First-principles data

Crystal	Case	Functional	Remark	Initial-state Si 2p binding energy shift due to the defect, for a single atom 0.0 Å from the defect centre [eV]	Defect-induced Si 2p BE shift without final-state effects (mean of 3 atoms 2.3 Å from the defect center) [eV]	Defect-induced Si 2p BE shift without final-state effects (mean of 4 atoms 3.7 Å from the defect center) [eV]	Defect-induced O 1s BE shift without final-state effects (mean of 2 atoms 3.8 Å from the defect center) [eV]	Initial-state Si 2p binding energy shift due to the defect, for a single atom 3.8 Å from the defect centre [eV]	Defect-induced Si 2p BE shift without final-state effects (mean of 4 atoms 3.9 Å from the defect center) [eV]
SiO2 on (111)-oriented Si	Si dangling bond (backed by three Si, a centre of the Pb family) (charge 0; spin moment 1 μB; 0.9 Å into the Si from the interface; nearest its centre are Si at 0.0 Å, Si at 2.3 Å and Si at 2.3 Å) in a stack	PBEsol on HSE06 geometries	atoms' shifts narrowly missed their lab check; one small model of the interface	0.15	0.03	0.01	-0.01	0.00	0.00